Simulation summary

r²SCAN gives the point defect Li_Si in alpha-dicobalt silicide (1 out of 8) a DOS within ~0.4 eV of E_F of 0.686 states/eV per atom, a spin polarization ratio near the Fermi energy of -43.53 %, a net magnetic moment of the simulation cell (spin only) of 15.38 μB and a maximum site-projected spin moment of 1.595 μB.